DFT results

* CaNi2Ge2 in I4/mmm: r2SCAN+rVV10 V/N 16.2 Å^3/atom